Formula	Space group	Method	Result
AgPdBr$_3$	P$\bar{1}$	r2SCAN+SOC	valence-band spin splitting Δ$_v$ 0.00 meV; spin-splitting coefficient α$_{VB}$ 0.00 eV Å; SOC-induced conduction-band spin splitting 0.00 meV; SOC-induced spin-splitting parameter α (conduction band) 0.00 eV Å
lead tetroxide	Pbam	r2SCAN+SOC	valence-band spin splitting Δ$_v$ 0.00 meV; spin-splitting coefficient α$_{VB}$ 0.00 eV Å; SOC-induced conduction-band spin splitting 0.00 meV; SOC-induced spin-splitting parameter α (conduction band) 0.00 eV Å
ilmenite-type silver antimonate	-	r2SCAN+SOC	valence-band spin splitting Δ$_v$ 0.00 meV; spin-splitting coefficient α$_{VB}$ 0.00 eV Å; SOC-induced conduction-band spin splitting 0.00 meV; SOC-induced spin-splitting parameter α (conduction band) 0.00 eV Å
K$_3$TlCr$_2$O$_8$	P$\bar{3}$m1	r2SCAN+SOC	valence-band spin splitting Δ$_v$ 0.00 meV; spin-splitting coefficient α$_{VB}$ 0.00 eV Å; SOC-induced conduction-band spin splitting 0.00 meV; SOC-induced spin-splitting parameter α (conduction band) 0.00 eV Å
gallium sesquisulfide	Imm2	r2SCAN+SOC	valence-band spin splitting Δ$_v$ 0.00 meV; SOC-induced conduction-band spin splitting 0.00 meV
Na$_4$Zr$_3$S$_8$	R$\bar{3}$m	r2SCAN+SOC	valence-band spin splitting Δ$_v$ 0.00 meV; spin-splitting coefficient α$_{VB}$ 0.00 eV Å; SOC-induced conduction-band spin splitting 0.00 meV; SOC-induced spin-splitting parameter α (conduction band) 0.00 eV Å
Fr2TlScCl6	Fm-3m	r2SCAN+SOC	valence-band spin splitting Δ$_v$ 0.00 meV; spin-splitting coefficient α$_{VB}$ 0.00 eV Å; SOC-induced conduction-band spin splitting 0.00 meV; SOC-induced spin-splitting parameter α (conduction band) 0.00 eV Å
ScHBrCl	P6$_3$mc	r2SCAN+SOC	valence-band spin splitting Δ$_v$ 72 meV; spin-splitting coefficient α$_{VB}$ 0.45 eV Å; SOC-induced conduction-band spin splitting 13 meV
BiCuTe2	Pnma	r2SCAN+SOC	valence-band spin splitting Δ$_v$ 0.00 meV; spin-splitting coefficient α$_{VB}$ 0.00 eV Å; SOC-induced conduction-band spin splitting 0.00 meV; SOC-induced spin-splitting parameter α (conduction band) 0.00 eV Å
C$_{16}$H$_{12}$FNO$_2$S	P$\bar{1}$	r2SCAN+SOC	valence-band spin splitting Δ$_v$ 0.00 meV; spin-splitting coefficient α$_{VB}$ 0.00 eV Å; SOC-induced conduction-band spin splitting 0.00 meV; SOC-induced spin-splitting parameter α (conduction band) 0.00 eV Å
C2HCl5	P21/c	r2SCAN+SOC	valence-band spin splitting Δ$_v$ 0.00 meV; spin-splitting coefficient α$_{VB}$ 0.00 eV Å; SOC-induced conduction-band spin splitting 0.00 meV; SOC-induced spin-splitting parameter α (conduction band) 0.00 eV Å
Cs$_2$TiS$_3$	Cmcm	r2SCAN+SOC	valence-band spin splitting Δ$_v$ 0.00 meV; spin-splitting coefficient α$_{VB}$ 0.00 eV Å; SOC-induced conduction-band spin splitting 0.00 meV; SOC-induced spin-splitting parameter α (conduction band) 0.00 eV Å